HSE predicts that Ga substituting for Si (site 3 of 5) in Ge2Si5C5 (P3m1) (1 in 20) has a substitution energy E_sub of -0.2 eV. r2SCAN+D3(BJ) predicts that cadmium incorporated on the gallium sublattice (next to 2 As and 2 P) in Ga₃Al₄PAs₆ (Cm) (1 in 6) (remark: doubtful: it includes the strain energy of another functional's geometry) has a substitution energy E_sub of 1.4 eV. GGA-PBEsol gives silicon incorporated on the lead sublattice in tetragonal PTO (1 in 8) a substitution energy E_sub of 0.4 eV. GGA-PBEsol predicts that copper incorporated on the ruthenium sublattice in La₂RuNi₃Si₄ (P4̄m2) (1 in 4) has a substitution energy E_sub of 0.8 eV. MACE-MPA-0 (machine-learned potential) predicts that aluminum incorporated on the molybdenum sublattice in molybdenum diarsenide (C2/m) (1 in 12) has a substitution energy E_sub of 1.5 eV. r²SCAN predicts that Ta substituting for Ti (next to 8 Ir and 4 Ti) in Ti5MnIr6 (P2/m) (1 in 10) (remark: not the ground state) has a substitution energy E_sub of 0.8 eV. GGA-PBEsol gives aluminum incorporated on the oxygen sublattice (site 3 of 9) in Ba₂Ru₇O₁₈ (P1̄) (1 in 18) a substitution energy E_sub of 0.3 eV. PET-MAD-S 1.6 (machine-learned potential) predicts that tellurium incorporated on the magnesium sublattice in magnesium cyanamide (R3̄m) (1 in 8) has a substitution energy E_sub of 7.4 eV. r²SCAN predicts that zinc incorporated on the gold sublattice in LaAuCuGa₂ (Cmme) (1 in 6) has a substitution energy E_sub of 0.3 eV. PET-OMAD-S (machine-learned potential) gives bismuth incorporated on the antimony sublattice (site 2 of 2) in ordered InP₀.₅Sb₀.₅ (P1) (1 in 9) a substitution energy E_sub of 0.3 eV. r²SCAN predicts that tantalum incorporated on the titanium sublattice (11-fold site) in Ti₂As (P31m) (1 in 18) has a substitution energy E_sub of 0.9 eV. r²SCAN gives titanium incorporated on the vanadium sublattice in calcium orthovanadate (C2/m) (1 in 8) a substitution energy E_sub of 1.5 eV. r²SCAN gives Al substituting for Co (site 3 of 3) in Co3Pt2Pd2Ni (P-4m2) (1 in 12) a substitution energy E_sub of -2.1 eV. r²SCAN predicts that bismuth incorporated on the silicon sublattice in ordered Sn₀.₅Si₀.₅O₂ (Cmmm) (1 in 4) has a substitution energy E_sub of 6.4 eV. DFT-LDA gives tellurium incorporated on the arsenic sublattice (site 1 of 2) in Ga₂Al₂PAs₃ (Fmm2) (1 in 12) (remark: doubtful: it includes the strain energy of another functional's geometry) a substitution energy E_sub of 1.0 eV. HSE gives Be substituting for O in tetragonal BaO2 (I4/mmm) (1 in 32) (remark: doubtful: it includes the strain energy of another functional's geometry) a substitution energy E_sub of 2.8 eV.